Computed values

ZrCl4 adsorbed on a full inhibitor layer of butanethiol (bound by BuSH → C4H9S* + ½ H2; 6.1 per nm²) on pristine W(110) (1.48 nm² cell, gas at 10 Pa) was studied in transition-state theory on r2SCAN+rVV10 (remark: not checked against measurements; with estimated vibrations), where its log10 of the equilibrium fractional coverage by the intact molecule, ignoring reactions (250 °C) equals -9.5. Within transition-state theory on HSE06-D3(BJ)//r2SCAN+rVV10, tricarbonyl(trimethylenemethane)ruthenium adsorbed on hydroxylated α-cristobalite SiO₂(101) (4.9 single silanols/nm²) (1.63 nm² cell, gas at 10 Pa) (remark: not checked against measurements) is found to have a log10 of the equilibrium fractional coverage by the intact molecule, ignoring reactions (250 °C) of -7.3. Within transition-state theory on ωB97M-V//r2SCAN+rVV10, bis(ethylcyclopentadienyl)ruthenium adsorbed on a full inhibitor layer of aniline (bound by aniline + OH* → C6H6N* + H2O; 4.6 per nm²), less one molecule per cell, on hydroxylated monoclinic HfO2(-111), with 2.3 terminal OH and 2.3 bridging OH per nm² (1.31 nm² cell, gas at 10 Pa) (remark: not checked against measurements; with estimated vibrations) is found to have a log10 of the equilibrium fractional coverage by the intact molecule, ignoring reactions (250 °C) of -6.1. Within transition-state theory on rev-vdW-DF2//r2SCAN+rVV10, TiI4 adsorbed on a full inhibitor layer of butanethiol (bound by BuSH → C4H9S* + ½ H2; 5.7 per nm²), less one molecule per cell, on pristine Ru(0001) (1.57 nm² cell, gas at 10 Pa) (remark: not checked against measurements; the adsorbed precursor is ionized, so this holds only at about one per cell; with estimated vibrations) is found to have a log10 of the equilibrium fractional coverage by the intact molecule, ignoring reactions (400 °C) of -8.0. Within transition-state theory on rev-vdW-DF2//r2SCAN+rVV10, H2 adsorbed on a full inhibitor layer of HCOOH (bound by HCOOH → CHO2* + ½ H2; 5.6 per nm²) on clean (100) surface of TiN (1.78 nm² cell, gas at 10 Pa) (remark: r2SCAN+rVV10 missed its lab check on layers' densities and losses) is found to have a log10 of the equilibrium fractional coverage by the intact molecule, ignoring reactions (250 °C) of -7.6.